First-principles data

crystal, space group, case, functional, remark, result
tetragonal Y5SbBi4, #87, "(100) facet, 9.8-Å-thick slab", HSE06, -, calculated bandgap 0.22 eV
tetragonal intermetallic PtNi3Al4, #139, -, HISS, -, "near-Fermi-level density of states (DOS, window half-width ≈ 0.2 eV) 0.284 states/eV per atom"
AuIn2Sn2Sb, R-3m, "(10-10) surface, 9.2 Å film", PBEsol, -, surface energy per unit area 0.44 J/m2
Zr3GeO, Cmcm, "(110) surface, 13.4 Å film", LDA, -, work function φ 3.80 eV
orthorhombic titanium vanadium nitride Ti3VN4, #65, "Mn_V defect, 1 out of 4", r2SCAN, "doubtful: the cells may be in different spin or electronic states, so their differences needn't come from the stated change", "near-Fermi-level density of states (DOS, window half-width ≈ 0.4 eV) 0.397 states/eV per atom"
tetragonal intermetallic TiPt2Cu, #123, -, r2SCAN+SOC, -, ΔEf -0.75 eV/atom
tetragonal intermetallic Ni5Cu4, #139, -, MEAM (force field), -, Voigt–Reuss–Hill shear modulus 73.11 GPa; E_Hill 191.4 GPa; second-order elastic constant C11 288.0 GPa; second-order elastic constant C12 74.28 GPa; second-order elastic constant C13 139.0 GPa; second-order elastic constant C33 221.2 GPa
tetragonal cadmium mercury telluride CdHg3Te4, #115, -, PBEsol0, -, calculated largest energy gap near the Fermi level 0.625 eV; calculated HOMO-LUMO energy gap ΔEHL 0.625 eV